First-principles data

Q: What does ωB97M-V/SMD//B3LYP-D4 with no outer waters give for aqueous [Ga(C6H12NO4)(H2O)2]²⁺ (octahedral, singlet, ligand bound by 2 alcohol OH, 1 amine N and 1 carboxyl O, protonated at coordinated alcohol O ×2; ligand, in any protonation state: bicinate)?
A: The intrinsic atomic orbital charge on Ga is 1.31 e, the intrinsic atomic orbital charge on the bicinate ligand is 0.17 e, the mean intrinsic atomic orbital charge per water ligand is 0.26 e and the intrinsic atomic orbital charge on the most positive H is 0.460 e.